Simulation summary

Ba2YAuO6 in Fm-3m | r2SCAN | bulk modulus: 142 GPa
Ta5Ga2Ge in I4/mcm | r2SCAN | bulk modulus: 206 GPa
Sc3RhGa3Sn2 in P-62m | r2SCAN | bulk modulus: 89 GPa
Ca3Pd8Au in R3m | r2SCAN | bulk modulus: 109 GPa
AlInCu$_2$Pt$_2$Ti$_2$ in #115 | r2SCAN | bulk modulus: 169 GPa
Cr$_2$Zn$_2$O$_7$ in #8 | r2SCAN+U | bulk modulus: 110 GPa
Zr3Ti2Al4 in C2/m | r2SCAN | bulk modulus: 106 GPa
SnErGe in #63 | r2SCAN | bulk modulus: 74 GPa
Nb$_5$SiAs$_2$ in #140 | r2SCAN | bulk modulus: 198 GPa
CuLaS$_2$ in #14 | r2SCAN | bulk modulus: 71 GPa
NiBSe3 in C2/m | r2SCAN+rVV10 | bulk modulus: 49 GPa
Na2Si3O7 in C2/c | r2SCAN | bulk modulus: 112 GPa
Hf$_4$BaTe$_8$ in #166 | r2SCAN+rVV10 | bulk modulus: 29 GPa
RuMo in #65 | r2SCAN | bulk modulus: 294 GPa
La2AuGaTe5 in Cmc21 | r2SCAN+rVV10 | bulk modulus: 44 GPa
RhLiF$_6$ in #148 | r2SCAN | bulk modulus: 22 GPa
C2H5KN3O4PS in P-1 | r2SCAN+rVV10 | bulk modulus: 19 GPa
Sr2CaBiO6 in P21/c | r2SCAN | bulk modulus: 102 GPa
Pt$_2$Gd in #227 | r2SCAN | bulk modulus: 175 GPa
Ti$_5$Sb in #65 | r2SCAN | bulk modulus: 110 GPa
C$_7$H$_{14}$ClN$_{10}$O$_6$Sm in #2 | r2SCAN+rVV10 | bulk modulus: 27 GPa
InSr$_5$Si$_2$ in #140 | r2SCAN | bulk modulus: 30 GPa
ordered Ga$_{0.5}$Al$_{0.5}$Sb in #160 | r2SCAN+rVV10 | bulk modulus: 57 GPa
magnesium dititanate (MgTi$_2$O$_5$) in #36 | r2SCAN | bulk modulus: 176 GPa; vs measured: MgTi2O5 (karrooite, pseudobrookite type, Cmcm): bulk modulus = 158 GPa (disordered cations, isothermal, K' fixed at 4, high-pressure X-ray diffraction)